{"formula": "Co2VSi3 (cobalt vanadium silicide)", "sg": "P-4m2", "xc": "PET-OMat-S (machine-learned potential)", "volume [Å³/atom]": 13.1}
{"formula": "Cu2GaBTe4", "sg": "I-4", "xc": "DFT-PBEsol", "hole mass (harmonic mean over directions) [m_e]": 0.293, "shear modulus (Hill average) [GPa]": 33.25, "Young's modulus (Hill average) [GPa]": 85.43, "elastic constant C11 [GPa]": 96.32, "elastic constant C12 [GPa]": 50.17, "elastic constant C13 [GPa]": 51.83}
{"formula": "Ti2ZnSi", "sg": "P4/mmm", "xc": "DFT-r2SCAN", "density [g/cm³]": 5.348, "mean distance to the nearest neighbour [Å]": 2.673, "lattice constant a [Å]": 2.727, "lattice constant c [Å]": 7.901, "mean distance from the Si site to its 12 nearest neighbours [Å]": 2.679}
{"formula": "LaC", "sg": "I-43m", "xc": "r2SCAN+D4", "volume [Å³/atom]": 29.2}